Simulation summary

When the zinc-cobalt pair (Zn<sub>Si</sub>–Co<sub>i</sub>) in Si (elemental silicon) (charge 0, spin 1/2, about Cs symmetry, nucleus: Si with 3 Si at 2.33 to 2.37 Å, 1 Zn at 2.44 Å and 1 Co at 2.64 Å, 2.64 Å from the atom with the most spin, mean of 2 alike) is calculated with HSE06 (remark: the ground state is unsure; may be spin-contaminated; the isotropic part lacks core polarization), the isotropic ²⁹Si hyperfine coupling a is -16.8 MHz and the axial ²⁹Si hyperfine coupling b (A∥ = a + 2b) is 4.92 MHz.
We ran r2SCAN on HSE06 geometries on Ga on Si's site next to Si on C's site in 4H-SiC (P63mc) (4H polytype, charge 0, spin 1/2, on the hexagonal site of Si and the quasi-cubic site of C, about Cs symmetry, nucleus: Si with 3 C at 1.87 to 1.88 Å and 1 Si at 2.15 Å, 2.15 Å from the atom with the most spin, mean of 2 alike) (remark: the isotropic part lacks core polarization) and found that its isotropic ²⁹Si hyperfine coupling a is 5.53 MHz and its axial ²⁹Si hyperfine coupling b (A∥ = a + 2b) is -2.65 MHz.